Calculated properties

In2Ga2Al2P3Sb2As (space group P1, No. 1) | GGA-PBEsol | ΔH_mix relative to In4Al2P3Sb2As (R3) and Ga4Al2P3Sb2As (R3) 26.07 meV atom⁻¹